Sn2Si3Ge5 (space group R3m, No. 160)
functional: PET-OMAD-S (machine-learned potential)
cell volume per atom: 24.0 Å3/atom

WOBr3 (space group C2/m, No. 12), +1% uniaxial strain along [100]
functional: vdW-DF-cx
D(E) averaged from about 0.2 eV below to about 0.2 eV above E_F: 0.984 states/eV per atom
elastic strain energy: 0.190 meV per atom
stress along the uniaxial loading direction (positive for tension): 0.191 GPa

NiGe (space group P213)
functional: HSE06
formation energy per atom: -0.18 eV per atom

Pb5Sn2Si (space group R3m, No. 160)
functional: r2SCAN
cell volume per atom: 37.3 Å3/atom

AuRb2As (space group Cmcm, No. 63)
functional: PBEsol
remark: doubtful
ε(0): 12.7

Pb5SeTe4 (space group C2/m)
functional: LDA
remark: doubtful
harmonic average of the effective mass of holes over crystal directions: 0.095 m_e

CuK4TlO2S (space group P4/mmm, No. 123)
functional: PBEsol
electron band mass: 0.44 m_e

Mg2Zn4S5Te (space group P3)
functional: PBEsol
harmonic average of the effective mass of holes over crystal directions: 0.430 m_e
arithmetic mean of the Voigt and Reuss shear moduli: 24.45 GPa
VRH-averaged elastic modulus E: 65.16 GPa
stiffness matrix element C11: 101.5 GPa
stiffness matrix element C12: 52.44 GPa
stiffness matrix element C13: 42.24 GPa

SrAg2O2 (space group I41/amd)
functional: BEEF-vdW
cell volume per atom: 17.9 Å3/atom

Sn2NiRuNb2 (space group I-42d, No. 122)
functional: PET-OMat-S (machine-learned potential)
cell volume per atom: 19.2 Å3/atom

MoWO6 (space group R3m, No. 160), +1% uniaxial strain along [0001]
functional: HSE06
unit-cell edge length a: 5.370 Å
c lattice constant: 13.49 Å
mass per unit volume: 5.558 g/cm³
mean distance to the closest neighbouring atom: 1.756 Å
minimum first-shell coordination distance d_min of Mo: 1.748 Å
longest Mo–X distance (X = first-shell neighbor): 1.748 Å

RhIr2Ta3Zr6 (space group Cmmm, No. 65)
functional: LDA
D(E) averaged from about 0.4 eV below to about 0.4 eV above E_F: 0.903 states/eV per atom

TiNb2Mg (space group P4/mmm, No. 123)
functional: PBEsol
remark: without LO-TO splitting
highest phonon wavenumber at q = 0 (without LO–TO splitting): 243 cm-1

In3AlO6 (space group P-6m2), -0.8% uniaxial strain along [11-20]
functional: HSE06
cell volume per atom: 12.2 Å3/atom

Al4In3P4As3 (space group R3m, No. 160), at 2 GPa
functional: r2SCAN
remark: without LO-TO splitting
highest phonon wavenumber at q = 0 (without LO–TO splitting): 466 cm-1

AuAlSrS3 (space group Cmcm, No. 63)
functional: r2SCAN
formation energy per atom: -1.19 eV per atom